DFT results

At the HSE06 hybrid DFT level, TaVPt6 [#65] shows a ΔH_mix relative to VPt3 (I4/mmm) and TaPt3 (I4/mmm) of 3.281 meV atom⁻¹, a Hill-averaged Poisson ratio of 0.306, a longitudinal sound velocity vl (polycrystalline) of 4.710 km s⁻¹, a transverse acoustic velocity vT in polycrystalline form of 2.488 km s⁻¹ and a ΘD (elastic) of 334.7 K.